First-principles data

According to r2SCAN+rVV10, WSe2 [P-6m2] (+1.8% shear strain between [11-20] and [1-100]) has a mean distance to the nearest neighbour of 2.527 Å, a shortest distance from Se to its first shell of neighbours of 2.527 Å and a longest distance from Se to its first shell of neighbours of 2.541 Å.

According to r2SCAN, TiNbC [R3m] (on the lattice of HfTiC) has a mean distance to the nearest neighbour of 2.179 Å and a mean distance from the Nb site to its 3 nearest neighbours of 2.219 Å.

According to r2SCAN, orthorhombic La<sub>2</sub>Mn<sub>2</sub>O<sub>5</sub> [Pbam] (+1.5% shear strain between [001] and [010]) has a mean distance to the nearest neighbour of 2.081 Å, a shortest distance from O to its first shell of neighbours of 1.961 Å and a longest distance from O to its first shell of neighbours of 2.003 Å.

At the PBEsol level, monoclinic Zn<sub>2</sub>Al<sub>2</sub>N<sub>2</sub>SO [Pm] (on the lattice of Zn2Ga2N2SO) shows a mean distance to the nearest neighbour of 1.945 Å and a mean distance from the Al site to its 3 nearest neighbours of 1.881 Å.